Simulation summary

C occupying one Si site near the interface between (1-100)-oriented 4H-SiC and its SiO2 overlayer, 1.1 Å into the 4H-SiC from interface 1, at a site bonded to 3 C + 1 O by TASK (remark: one site in one model; shallow levels aren't counted) -> stable charge across the gap of 4H-SiC 0.00 e